First-principles data

crystal, case, functional, remark, result
wurtzite AlN doped with 4.17% B on the cation sites, "σ = 0, single SQS configuration, Al46B2N48", DFT-LDA, -, static dielectric constant perpendicular to c at fixed strain 8.24; clamped static relative permittivity along the c axis 9.67
substrate-free film of 6 cation layers cut parallel to (0001) from a wurtzite-type AlN crystal (P63mc), "2 each of Cl⁻ and H⁺ adsorbed on the positive and negative surfaces, respectively, per 2×2 cell of 33 Å²", r²SCAN+rVV10, not checked against measurements, percent change in the distance between cation planes 1 and 2 with respect to the bulk (counting from the positively polarized surface) -3.3 %; percent change in the distance between cation planes 2 and 3 with respect to the bulk (counting from the positively polarized surface) -1.8 %; percent change in the distance between cation planes 3 and 4 with respect to the bulk (counting from the positively polarized surface) -2.2 %; percent change in the distance between cation planes 4 and 5 with respect to the bulk (counting from the positively polarized surface) -2.0 %; percent change in the distance between cation planes 5 and 6 with respect to the bulk (counting from the positively polarized surface) -3.0 %
w-CoO(0001) with a bridging OH density of 5.7 × 10¹⁴ cm⁻² (Co native oxide model), "Mo(CO)6 adsorbed, surface cell area 1.40 nm², p = 10 Pa", transition-state theory on optB88-vdW//r²SCAN+rVV10, not checked against measurements; this method nearly closes the oxide's gap, "log₁₀ of the equilibrium fractional surface coverage of the undissociated molecule at 250 °C, reactions excluded -7.7"
gallium(III) antimonide-I, point defect H_Sb, HSE, "an unsure finite-size correction; spin-orbit coupling matters here, and is left out", (0/−2) thermodynamic transition level above the valence band edge 0.38 eV; (0/−2) thermodynamic transition level below the conduction band edge 0.50 eV